Pb2TiSnO6 (space group P4mm) (biaxial ε∥ = +1.2%, (110) plane) was studied in MACE-MPA-0 (machine-learned potential), where its E_strained − E_unstrained equals 2.269 meV per atom and its avg. in-plane stress (+ = tension) equals 2.167 GPa. Cd4S3Se (space group P-43m) (under uniaxial strain of +2% in the [110] direction) was studied in Stillinger-Weber (force field), where its E_strained − E_unstrained equals 3.028 meV per atom and its uniaxial stress σ (positive in tension) equals 1.889 GPa. Within PBE+D4, AlN ((0001) in-plane biaxial strain of +1.5%, no out-of-plane cell relaxation) is found to have an E_strained − E_unstrained of 7.256 meV per atom and an avg. in-plane stress (+ = tension) of 7.232 GPa. BaCaMg4As4 (space group P2/m) (biaxial ε∥ = -0.8%, (001) plane) was studied in PET-OMAD-S (machine-learned potential), where its E_strained − E_unstrained equals 0.952 meV per atom and its avg. in-plane stress (+ = tension) equals -0.780 GPa. Within PET-OMAD-S+D3(BJ) (machine-learned potential), TiGe3O8 (space group C2/m) (biaxial ε∥ = +2%, (010) plane) is found to have an E_strained − E_unstrained of 8.351 meV per atom and an avg. in-plane stress (+ = tension) of 6.696 GPa. In5GaAs6 (space group Cm) (sheared by +4.5% between the [001] and [010] axes) was studied in TPSS, where its E_strained − E_unstrained equals 5.061 meV per atom and its shearing stress (τ) equals 1.311 GPa. Within MACE-MPA-0 (machine-learned potential), Ni3Fe (space group C2/m) ((001) in-plane biaxial strain of +1%, no out-of-plane cell relaxation) is found to have an E_strained − E_unstrained of 2.968 meV per atom and an avg. in-plane stress (+ = tension) of 4.141 GPa. Within rigid-ion Morse (force field), MgZnO2 (space group P-6m2) (-2.25% biaxial strain in the (10-10) plane) is found to have an E_strained − E_unstrained of 5.760 meV per atom and an avg. in-plane stress (+ = tension) of -3.852 GPa. Within DFT (r2SCAN), wurtzite CdO (biaxial ε∥ = +2%, (11-20) plane) is found to have an E_strained − E_unstrained of 3.100 meV per atom and an avg. in-plane stress (+ = tension) of 1.637 GPa. Within Stillinger-Weber (force field), HgZnS2 (space group P6_3mc) (under uniaxial strain of +1.6% in the [11-20] direction) is found to have an E_strained − E_unstrained of 1.521 meV per atom and a uniaxial stress σ (positive in tension) of 1.375 GPa. Within DFT-PBEsol, stannite-type Cu2ZnGeTe4 ((001) in-plane biaxial strain of +1%, no out-of-plane cell relaxation) is found to have an E_strained − E_unstrained of 1.860 meV per atom and an avg. in-plane stress (+ = tension) of 1.174 GPa. Ge5SiN8 (space group I-4) ((001) in-plane biaxial strain of +3%, no out-of-plane cell relaxation) was studied in DFT-PBE (remark: doubtful), where its E_strained − E_unstrained equals 25.59 meV per atom. Within DFT (r2SCAN), In6Se7 (space group P2_1/m) (+2% strain along the [100] axis, no transverse cell relaxation) is found to have an E_strained − E_unstrained of 2.210 meV per atom and a uniaxial stress σ (positive in tension) of 1.332 GPa. rhombohedral BaTiO3 (biaxial ε∥ = +3%, (0001) plane) was studied in DFT-PBEsol (remark: doubtful), where its E_strained − E_unstrained equals 20.36 meV per atom. GeSi5 (space group I-4m2) ((001) in-plane biaxial strain of -2.25%, no out-of-plane cell relaxation) was studied in SevenNet-0 (machine-learned potential), where its E_strained − E_unstrained equals 14.00 meV per atom and its avg. in-plane stress (+ = tension) equals -4.945 GPa. Within rVV10, alpha′-Ag3In (space group Pm-3m) (+3% uniaxial strain along [001]) (remark: doubtful: the k-mesh, or the interpolation on it, may be too coarse) is found to have an E_strained − E_unstrained of -1.787 meV per atom and a uniaxial stress σ (positive in tension) of -0.070 GPa.